Calculated properties

formula; symmetry; theory; result
strontium copper nitride (SrCuN); Pnma; r2SCAN; energy offset between the first and second valence bands 0.04 eV
BaYCuTe₂Se; Cmcm; r2SCAN+rVV10; "theoretical minimum direct band gap 1.26 eV; theoretical band-gap energy (incl. SOC) 0.67 eV"
Hg₆As₂BrCl₂; P1̄; r2SCAN+rVV10; "closest As–As contact distance 2.47 Å; shortest Hg–Cl bond length 2.49 Å; shortest Hg–As bond length 2.52 Å; shortest Hg–Br bond length 2.99 Å"
potassium lithium zirconium sulfide (K₂Li₂ZrS₄); C2/m; r2SCAN; "K 3p PDOS per atom integrated over occupied states 6.0; VBM-referenced center of mass of the occupied K 3p partial DOS -13.20 eV; Zr 4d PDOS per atom integrated over occupied states 2.5; S 3p PDOS per atom integrated over occupied states 5.1; VBM-referenced center of mass of the occupied S 3p partial DOS -1.67 eV"
BaAu₅In₂ intermetallic; Immm; r2SCAN; "hyperbolic bandwidth 0.00 eV; average interband contribution to Im(ε) in the 800–2500 nm range 36"
yttrium hafnium rhodium boride (Y₂HfRh₅B₂); P4/mbm; r2SCAN; "absorption cross section per unit volume of a small sphere in water from 400 to 700 nm 15 μm²/μm³; absorption cross section per unit volume of a small sphere in water from 700 to 1350 nm 6.1 μm²/μm³"
copper indium sulfide (CuIn₅S₈); C2; r2SCAN; VBM-referenced center of mass of the occupied S 3p partial DOS -3.27 eV
BaScCo4P4; P4/mmm; r2SCAN; "real part of the relative permittivity at 633 nm 2.1; dielectric loss factor ε″ at 633 nm wavelength 11"
bismuth copper sulfide (BiCuS); Pnma; r2SCAN; "absorptive part of the interband relative permittivity at 0.5 eV 3.6; absorptive part of the interband relative permittivity at 0.75 eV 6.3; absorptive part of the interband relative permittivity at 1 eV 9.8; absorptive part of the interband relative permittivity at 1.25 eV 11; absorptive part of the interband relative permittivity at 1.5 eV 11; absorptive part of the interband relative permittivity at 2 eV 14"
NdMgNi4; F-43m; r2SCAN; DOS at EF 0.56 per eV per atom
CaFe₂PN; Cmcm; r2SCAN; volume per atom 13.3 A^3/atom
CaPd₂AsP; I4mm; r2SCAN; "reflectivity for light of wavelength 450 nm 39 %; reflectivity for light of wavelength 550 nm 49 %; reflectivity for light of wavelength 633 nm 47 %; reflectivity for light of wavelength 650 nm 45 %"